Calculated properties

Q: What does DFT-PBE give for indium monobismuthide (InBi) (P4/nmm) (+2.4% uniaxial strain along [001])?
A: The calculated band gap is 0.00 eV.

Task: estimate the HSE06@PBE result for ordered Zn0.5Cd0.5CO3 (R-3).
Answer: calculated band gap 5.22 eV